Calculated properties

TlMnF3 (space group Pm-3m), +1.5% uniaxial strain along [001] / DFT-PBE / magnetic moment per atom 0.00 μB per atom
MgZn4O5 (space group Cm), +1% biaxial strain in the (100) plane / AM05 / directionally averaged hole effective mass (harmonic mean) 0.581 m₀
orthorhombic AuRuGe2 (space group Pmn2_1, No. 31) / PET-OMat-S (machine-learned potential) (remark: without LO-TO splitting) / highest Γ-point phonon frequency 239 cm-1
hexagonal Co6ZrGe4Si2 (space group P-6m2, No. 187) / TPSS / calculated band gap 0.00 eV
PdPtSe2S2, 2D sheet, -0.8% biaxial strain in its plane / DFT-PBE / conduction-band effective mass 0.61 m₀
rhombohedral Hf5SiN8 (space group R-3m, No. 166) / AM05 (remark: doubtful: it includes the strain energy of another functional's geometry) / ΔEf -1.64 eV atom⁻¹
monoclinic YSc5N6 (space group P2/m, No. 10) / DFT-PBEsol / crystallographic density Dx 4.715 g cm⁻³ / mean NN distance 2.237 Å / unit-cell parameter a 5.559 Å / b 3.208 Å / unit cell dimension c 7.856 Å / β (conventional cell) 90.02 deg
rhombohedral Ag3SBr (space group R32, No. 155) / DFT-HSE06 / calculated lowest direct bandgap 1.853 eV
TaSiC2 (space group P3m1), -1.2% uniaxial strain along [0001] / DFT-PBEsol / unit-cell parameter a 3.225 Å / unit cell dimension c 10.75 Å / crystallographic density Dx 7.992 g cm⁻³ / mean NN distance 1.951 Å / shortest C–neighbor distance in the first coordination shell 1.865 Å / maximum distance from C to its first-shell neighbors 2.137 Å
rhombohedral In2TeP (space group R-3m, No. 166) / LAK / D(E) averaged from about 0.2 eV below to about 0.2 eV above EF 0.203 states/eV per atom / mean Fermi speed 11.72 10⁵ m/s
tetragonal TiHfPb2O6 (space group P4mm, No. 99) / SevenNet-0 (machine-learned potential) / V/N 13.9 Å^3/atom
GeSi2O6 (space group C2) / DFT-PBE / lowest q = 0 optical phonon frequency ν_opt (minus sign if imaginary) 114.0 cm-1 / ⟨ε∞⟩ 2.617